Sr2CaIn2As4 (0 1 0) surface (space group C2/m, no. 12), t_film = 8.5 Å; PBEsol; ionization potential: 3.68 eV
InGa3PAs3 (0 1 0) surface (space group P1, no. 1), t_film = 6.0 Å; PBEsol; ionization potential: 5.06 eV
Cu2ZrS3 (0 0 1) surface (space group C2/m, no. 12), t_film = 19.2 Å; PBEsol; ionization potential: 4.69 eV
AgMnO2 (0 1 0) surface (space group C2/m, no. 12), t_film = 8.6 Å; TM (remark: not the ground state); ionization potential: 4.12 eV
ScAgTe2 (11-20) surface (space group R3m, no. 160), t_film = 4.2 Å; HISS+SOC; ionization potential: 6.20 eV
CaZrO3 (11-20) surface (space group R3c, no. 161), t_film = 5.6 Å; HSE06; ionization potential: 6.61 eV
CaHgI2 (11-20) surface (space group R-3m, no. 166), t_film = 6.6 Å; HSE06; ionization potential: 6.21 eV
NaLi2AgI4 (1 0 0) surface (space group I-42m, no. 121), t_film = 13.2 Å; r²SCAN; ionization potential: 6.19 eV
CuGa2AsSe2 (0 1 0) surface (space group Cmc21, no. 36), t_film = 10.3 Å; r2SCAN+D3(BJ)-ATM; ionization potential: 5.01 eV
ScInN2 (1 0 0) surface (space group Pmma, no. 51), t_film = 11.3 Å; HISS; ionization potential: 4.46 eV
BaMnAs2O8 (1 0 0) surface (space group C2/m, no. 12), t_film = 4.0 Å; r²SCAN (remark: not the ground state); ionization potential: 6.50 eV
InAl3PAs3 (space group P3m1), (11-20) surface, 6.1 Å film; LDA; ionization potential: 5.52 eV
Ag2SiTe3 (space group Cmc21), (010) surface, 3.8 Å film; HSE12s; ionization potential: 5.71 eV
In6PSb5 (space group C2), (100) surface, 6.8 Å film; MS-PBEl; ionization potential: 4.71 eV
W2SeTe3 (space group Cm, no. 8), atomically thin sheet, 3-layer slab; r2SCAN+SOC (remark: doubtful); ionization potential: 3.99 eV
Zn2CdTe3 (1 0 0) surface (space group Cmc21, no. 36), t_film = 19.7 Å; r2SCAN+rVV10; ionization potential: 5.49 eV
Bi2STeI2, atomically thin sheet; r²SCAN (remark: doubtful); ionization potential: 6.40 eV
Cs2InCrI6 (1 1 0) surface (space group Fm-3m, no. 225), t_film = 8.3 Å; r²SCAN (remark: not the ground state); ionization potential: 5.96 eV
MgAg2GeO4 (space group I-4), (100) surface, 7.5 Å film; HSE12s; ionization potential: 7.24 eV
Cs2ThCl6 (space group Fm-3m), (111) surface, 18.5 Å film; r²SCAN; ionization potential: 7.40 eV
Ag2HgSnS3Te (0 1 0) surface (space group Cm, no. 8), t_film = 4.1 Å; HSE06; ionization potential: 6.37 eV
Cs2OsO2F4 (0 1 0) surface (space group C2/m, no. 12), t_film = 12.6 Å; HSE06; ionization potential: 6.10 eV
BaMgO2 (1 0 0) surface (space group P4/nmm, no. 129), t_film = 11.8 Å; PBEsol; ionization potential: 4.12 eV
GaAl3AsSb3 (11-20) surface (space group P3m1, no. 156), t_film = 4.3 Å; PBEsol; ionization potential: 5.41 eV
NiV2O6 (0 0 1) surface (space group C2/c, no. 15), t_film = 5.3 Å; r²SCAN; ionization potential: 8.19 eV
In5P3As2 (1 0 0) surface (space group C2, no. 5), t_film = 18.8 Å; optB88-vdW; ionization potential: 4.46 eV
SrZnO2 (1 0 0) surface (space group Pnma, no. 62), t_film = 5.8 Å; PBEsol; ionization potential: 5.13 eV
Mg2ZnSSe2 (1 0 0) surface (space group Cmc21, no. 36), t_film = 12.3 Å; r²SCAN; ionization potential: 6.34 eV
Li4BaBi2 (10-10) surface (space group R-3m, no. 166), t_film = 7.0 Å; r²SCAN (remark: doubtful: the cells may differ in a second way, such as a distortion that only some of them made, so their differences needn't come from the stated change); ionization potential: 2.94 eV
Pb2CdS3 (1 0 0) surface (space group Imm2, no. 44), t_film = 8.4 Å; SCAN+rVV10; ionization potential: 5.03 eV
Na3Ba3AsSb2, slab cut parallel to the (10-10) plane, around 7 Å in thickness, indices relative to the ordered structure's axes, outermost Ba exchanged for Sr; HSE06; ionization potential: 3.46 eV
MgHg2Te3 (space group Imm2), (010) surface, 13.8 Å film; HSE06; ionization potential: 5.75 eV